{"compound": "InGaZnO4", "system": "oxygen recoil atom, layered, Ga/Zn-ordered structure, axes b < a < c, bonded to 3 In and 1 Zn, 182-atom cell at 0 K, kicked about 3° off [010], 43° from pointing at a bonded neighbour, on a line that passes 0.2 Å from the O atom 3.3 Å ahead", "method": "r²SCAN molecular dynamics", "remark": "not checked against measurements; may depend on the k-points and the cell's size", "total formation energy of the relaxed defects left by a recoil of 14.3 eV [eV]": 6.12}